First-principles data

Within HSE06 hybrid DFT, Cr1 P4 Ru1 [P2/m] is found to have a theoretical direct gap E_g^dir of 1.15 eV.
Co1 I1 Li2 O6 [R-3] (spin polarisation off) was studied in r²SCAN+U, where its theoretical direct gap E_g^dir equals 1.70 eV.
Ag1 K2 Sb1 [R3m] was studied in HSE06 hybrid DFT, where its theoretical direct gap E_g^dir equals 0.57 eV.
Within DFT (PBE), Cu2 Hf1 Te4 Zn1 [P-42m] is found to have a theoretical direct gap E_g^dir of 1.43 eV.
Within HSE06 hybrid DFT, Br2 Li1 Na1 [Pmc21] is found to have a theoretical direct gap E_g^dir of 5.59 eV.
As1 B1 F7 Rb1 [P213] was studied in HSE06 hybrid DFT, where its theoretical direct gap E_g^dir equals 8.12 eV.
Within r²SCAN+rVV10, Cd1 Ga1 I3 [R-3] is found to have a theoretical direct gap E_g^dir of 2.00 eV.
Within HSE06 hybrid DFT, Ag1 Au1 Se1 [Cmme] is found to have a theoretical direct gap E_g^dir of 1.93 eV, a volumetric mass density of 7.56 g/cm3 and a ΔE vs. competing phases of -19 meV/atom.
Within HSE06 hybrid DFT, K4H3(OH) [R3m] is found to have a theoretical direct gap E_g^dir of 4.37 eV.
Within HSE06 hybrid DFT, scheelite-type SrWO4 is found to have a theoretical direct gap E_g^dir of 6.07 eV.
Within HSE06 hybrid DFT, Al2 Mg2 S1 Se4 [P-3m1] is found to have a theoretical direct gap E_g^dir of 2.32 eV.
Al1 In1 Te3 [Cc] was studied in HSE06 hybrid DFT, where its theoretical direct gap E_g^dir equals 1.63 eV and its theoretical E_g^SOC equals 1.46 eV.